First-principles data

Compound & Space group & System & Theory & Largest spin moment on one atom [μB] \\
\hline
Cs2NaFeH6 & P-3m1 & (11-20) surface, 12.3 Å film & HSEsol & 0.967 \\